Computed values

* interstitial H in amorphous In-Ga oxide (In:Ga = 1:5), Fermi level at the conduction band minimum, against ½H2: HSE06 (relaxed in HSE06) (remark: a learned potential made the glass; the activation energy is too high, to judge by measurements) standard deviation over samples of the lowest formation energy plus long-range migration barrier (charge +1) 0.07 eV
* oxygen vacancy in amorphous In–Zn–O (In:Zn = 1:1), Fermi level at the conduction band minimum, against ½O2: HSE06 (remark: a learned potential made the glass; not checked against measurements) standard deviation over samples of the lowest formation energy plus long-range migration barrier (charge +2) 0.27 eV
* oxygen vacancy in amorphous Ga–Zn–O (Ga:Zn = 1:5), Fermi level at the conduction band minimum, against ½O2: DD-PBE0 (remark: a learned potential made the glass; not checked against measurements) standard deviation over samples of the lowest formation energy plus long-range migration barrier (charge +2) 0.36 eV
* interstitial H in amorphous In-Ga-Zn oxide (In:Ga:Zn = 3:1:1), Fermi level at the conduction band minimum, against ½H2: HSE06 (remark: a learned potential made the glass; the activation energy is too high, to judge by measurements) standard deviation over samples of the lowest formation energy plus long-range migration barrier (charge +1) 0.13 eV
* interstitial H in amorphous In-Zn oxide (In:Zn = 1:5), Fermi level at the conduction band minimum, against ½H2: HSE06 (relaxed in HSE06) (remark: a learned potential made the glass; the activation energy is too high, to judge by measurements) standard deviation over samples of the lowest formation energy plus long-range migration barrier (charge +1) 0.09 eV
* oxygen vacancy in amorphous Ga–Zn–O (Ga:Zn = 5:1), Fermi level at the conduction band minimum, against ½O2: DD-PBE0 (remark: a learned potential made the glass; not checked against measurements) standard deviation over samples of the lowest formation energy plus long-range migration barrier (charge +2) 0.26 eV
* H interstitial in 2:3:1 (In:Ga:Zn) amorphous In-Ga-Zn oxide, Fermi level at the conduction band minimum, against ½H2: HSE06 (relaxed in HSE06) (remark: a learned potential made the glass; the activation energy is too high, to judge by measurements) standard deviation over samples of the lowest formation energy plus long-range migration barrier (charge +1) 0.13 eV
* oxygen vacancy (V_O) in amorphous indium gallium zinc oxide with In:Ga:Zn = 3:2:1, Fermi level at the conduction band minimum, against ½O2: HSE06 (relaxed in HSE06) (remark: a learned potential made the glass; not checked against measurements) standard deviation over samples of the lowest formation energy plus long-range migration barrier (charge +2) 0.19 eV